Crystal & Functional & Remark & Excess energy of Zn on a substitutional site over the most favorable Zn configuration there [eV] & Energy of the Zn_Mo–V_Mo pair relative to the most stable Zn state there [eV] & Relative energy of the Zn interstitial or interstitialcy, referenced to the most stable Zn state there [eV] \\
\hline
in-plane Zn diffusion in the Σ5 (210)/[001] symmetric tilt GB of BCC Mo & DFT-PBEsol & the same calculation in r2SCAN missed its lab check & 0.00 & 0.58 & 1.48 \\